When solid Cu2(C10H21N2O)2 (C10H21N2O has SMILES CC(C)N=C([N-]C(C)C)OC(C)C) (molecular solid with P21/c symmetry, 4-formula-unit primitive cell, idealized ordered version of a disordered crystal) is calculated with rev-vdW-DF2, the mean Cu-N bond length is 1.872 Å, the mean bridged Cu-Cu distance is 2.447 Å, the shortest intermolecular H-H contact is 2.24 Å, the shortest intermolecular N-H contact is 2.79 Å, the shortest intermolecular C-H contact is 2.91 Å and the shortest intermolecular Cu-C contact is 3.46 Å.